Computed values

Within rev-vdW-DF2, ordered PbSn$_{0.5}$Ge$_{0.5}$S$_2$ in No. 6 is found to have a lattice parameter a of 4.291 Å, a unit-cell edge length b of 4.005 Å, a lattice constant c of 11.33 Å, a ρ of 6.262 g cm⁻³, an avg. NN distance r$_{NN}$ of 2.585 Å and a cell angle beta (conventional cell) of 90.22 °.
Within r2SCAN, a neutral Ti antisite on the vanadium site (Ti$_\text{V}$) in TiVO$_3$ in No. 161 (40-site supercell, all Δμ = 0 relative to the elemental phases) (remark: not the ground state) is found to have a formation energy of -0.78 eV.
A substitutional Ga impurity at the Zn site (Ga$_\text{Zn}$) in ZnN$_2$O$_6$ in No. 205 (substituted fraction x = 1/4) was studied in MACE-MPA-0+D3(BJ) (machine-learned potential), where its substitution energy equals -0.10 eV.
Within PBE, a substitutional Au impurity at the Co site (Au$_\text{Co}$) in TiNbCo$_4$ in No. 216 (substituted fraction x = 1/16) (remark: doubtful: it includes the strain energy of another functional's geometry) is found to have a substitution energy of 0.90 eV.